Task: estimate the r2SCAN meta-GGA result for a (121)-oriented tetragonal Co4Ni16OsPt19 surface (space group I4/m, no. 87) (slab: large).
Answer: energy of nitrogen adsorption with the regularized-restored SCAN (r²SCAN) functional -0.90 eV, energy of oxygen adsorption with the regularized-restored SCAN (r²SCAN) functional -0.26 eV and nitrogen adsorption energy minus oxygen adsorption energy with the r2SCAN meta-GGA functional -0.65 eV

Task: estimate the r2SCAN meta-GGA result for the (110) surface of Mn3Os4Si (space group Im-3m) (slab: large).
Answer: energy of nitrogen adsorption with the regularized-restored SCAN (r²SCAN) functional -1.28 eV, energy of oxygen adsorption with the regularized-restored SCAN (r²SCAN) functional -0.89 eV and nitrogen adsorption energy minus oxygen adsorption energy with the r2SCAN meta-GGA functional -0.39 eV